When GaAlP$_{2}$ (space group P-4m2, tetragonal) ((001) plane strained biaxially by +1%) is calculated with DFT (PBE), the strain normal to the (001) plane is -0.901 %.